Simulation summary

Task: estimate the B2GP-PLYP-D3(BJ)//ωB97X-D3(BJ) result for the gas-phase dissociation AlMe(OH) → AlMe + OH (remark: not checked against measurements).
Answer: bond dissociation energy at 0 K 4.00 eV

Task: estimate the PBEsol (partly with r2SCAN force constants) + T-matrix and Boltzmann transport result for Be at a substitutional site in C [Fd-3m] (charge state -2, free-carrier scattering neglected) (remark: the same calculation in r2SCAN missed its lab check on dopants that give free carriers; from a small supercell, whose images affect the defect strongly).
Answer: κ_lat(300 K) at a defect concentration of 1×10¹⁷ cm⁻³ 2310 W/m·K, lattice thermal conductivity κ_L (300 K, 1e18 defects/cm³) 2280 W/m·K, κ_lat(300 K) at a defect concentration of 1×10¹⁹ cm⁻³ 2060 W/m·K, lattice thermal conductivity at 300 K for a defect concentration of 1 × 10²⁰ cm⁻³ 1330 W/m·K and 300 K lattice thermal conductivity at a defect density of 1E21 cm-3 596 W/m·K